{"compound": "GaIn₃P₃Sb", "space_group": "Pm, #6", "system": "neutral indium self-interstitial, supercell of 32 atoms", "method": "hybrid DFT (HSE06)", "calculated gap between the highest occupied and lowest unoccupied levels [eV]": 0.000}
{"compound": "Bi₄Te₂Se", "space_group": "R3̄m, #166", "method": "PBE+D3(BJ)", "remark": "doubtful: the k-points may have missed a band edge, or a crossing of bands", "calculated gap between the highest occupied and lowest unoccupied levels [eV]": 0.158}
{"compound": "chalcopyrite GaAgTe₂", "system": "tin substitutional on gallium, 1 out of 8", "method": "DFT-PBE", "calculated gap between the highest occupied and lowest unoccupied levels [eV]": 0.000}
{"compound": "MoSnS₄", "space_group": "P6̄m2, #187", "system": "phosphorus substitutional on sulfur (next to 3 Mo), 1 out of 16", "method": "PBE+D3(BJ)", "calculated gap between the highest occupied and lowest unoccupied levels [eV]": 0.000}
{"compound": "Ga4TeSe3", "space_group": "P3m1", "system": "Cl substituting for Se (site 2 of 3), 1 in 12", "method": "PBEsol+D3(BJ)", "calculated gap between the highest occupied and lowest unoccupied levels [eV]": 0.000}
{"compound": "6H-TiBaO₃", "system": "iron substitutional on titanium (site 2 of 2), 1 out of 6", "method": "hybrid DFT (HSE06)", "calculated gap between the highest occupied and lowest unoccupied levels [eV]": 0.000, "net spin magnetization integrated over the cell [Bohr magnetons]": 4, "largest local spin magnetic moment μ_spin [Bohr magnetons]": 3.738}
{"compound": "Ge₃SSeTe", "space_group": "P3m1, #156", "system": "copper substitutional on germanium (next to 3 S), 1 out of 12", "method": "DFT-PBE", "calculated gap between the highest occupied and lowest unoccupied levels [eV]": 0.000}
{"compound": "2H-WSe₂", "system": "tantalum substitutional on tungsten, biaxial ε_∥ = +0.8% on (0001), 25% Ta", "method": "hybrid DFT (HSE06)", "remark": "doubtful: the moment doesn't fit the electron count, so bands are partly filled on this k-mesh", "calculated gap between the highest occupied and lowest unoccupied levels [eV]": 0.000, "net spin magnetization integrated over the cell [Bohr magnetons]": 0.516, "largest local spin magnetic moment μ_spin [Bohr magnetons]": 0.332}
{"compound": "SnGeSi", "space_group": "P3m1, #156", "system": "arsenic substitutional on germanium (site 4 of 4), dopant: As, 25%", "method": "PBE+D3", "calculated gap between the highest occupied and lowest unoccupied levels [eV]": 0.000}
{"compound": "SnHf₂SiO₈", "space_group": "I4̄m2, #119", "system": "neutral missing hafnium atom (8-fold site), supercell of 24 atoms", "method": "DFT-PBEsol", "remark": "doubtful", "calculated gap between the highest occupied and lowest unoccupied levels [eV]": 0.985}
{"compound": "MgHg4Te5", "space_group": "F222", "system": "Ga substituting for Hg (site 1 of 2), 1 in 12", "method": "DFT-PBEsol", "calculated gap between the highest occupied and lowest unoccupied levels [eV]": 0.000}
{"compound": "B20 CoGe", "system": "copper substitutional on cobalt, dopant: Cu, 12.5%", "method": "DFT-PBE", "calculated gap between the highest occupied and lowest unoccupied levels [eV]": 0.000}